First-principles data

Calculations on a surface Ti atom (bonded to 7 Si, and to N and Ti of the adsorbate; 0.2 Å above the adsorbate-free surface's top heavy atom) beside reacted Ti(NEtMe)4 (split into C9H24N3Ti (on Si and Ti) and C3H8N (on Ti)) on bare C54-TiSi2(001) (coverage 0.64 per nm²) with r2SCAN+rVV10 (remark: the thin slab distorts; the surface is metastable, as it has a lower form; other products may be lower) yield a length of the shortest titanium–silicon bond of 2.68 angstrom, a largest bond length d(Ti–Si) of 2.82 angstrom, a Ti–N(ads) bond length of 1.98 angstrom and a bond length from surface Ti to adsorbate Ti of 3.40 angstrom.